Computed values

According to PET-MAD-S 1.6 (machine-learned potential), GaInN$_2$ (space group R-3m, #166) has an elastic constant C44 of 104.1 GPa, a Poisson's ratio (Hill average) of 0.309, a longitudinal speed of sound in a polycrystal of 6.475 km/s, a transverse speed of sound in a polycrystal of 3.402 km/s and an elastic Debye temperature of 509.6 K.

According to GGA-PBEsol, AlGaN$_2$ (space group R3m, #160) (at a pressure of 3 GPa) has a lattice constant a of 3.123 Å, a lattice constant c of 15.29 Å, a density of 4.812 g/cm³, a mean distance to the nearest neighbour of 1.896 Å and a mean distance from the N site to its 4 nearest neighbours of 1.912 Å.